Simulation summary

Task: estimate the TASK result for the Sb_Si point defect near the interface of SiO<sub>2</sub> on Si<sub>3</sub>N<sub>4</sub> (1.3 Å deep in the a-SiO<sub>2</sub> layer measured from interface 2, bonded to 1 N and 3 O) (remark: one site in one model; the same calculation in HSE06 missed its lab check).
Answer: E<sub>t</sub> − E<sub>v</sub> (0/-1), a-Si<sub>3</sub>N<sub>4</sub> 0.52 eV